DFT results

## CdHgZn$_{3}$S$_{5}$ (cadmium mercury zinc sulfide) (#160), (11-20) surface plane, 5.9 Å film
DFT (PBEsol) results
mean nearest-neighbour distance: 2.330 Å
slab thickness between the outermost nuclei: 4.547 Å
minimum nearest-neighbour distance: 2.240 Å

## Hf$_{4}$TiSe$_{10}$ (hafnium titanium selenide) (#12), 2D sheet, 2 layers
r2SCAN+D3(BJ) results
mean nearest-neighbour distance: 2.628 Å
distance between the outermost atomic planes: 9.349 Å
average spacing between adjacent layers: 6.191 Å

## Th2S3-type titanium(III) oxide(1 0 0) slab, 3.9 Å film
DFT (PBE) results
mean nearest-neighbour distance: 1.955 Å
slab thickness between the outermost nuclei: 3.809 Å
minimum nearest-neighbour distance: 1.858 Å

## Nb$_{2}$CN(1 0 0) slab (#12), 6.7 Å film
DFT (PBE) results
mean nearest-neighbour distance: 2.145 Å
slab thickness between the outermost nuclei: 4.719 Å
minimum nearest-neighbour distance: 2.047 Å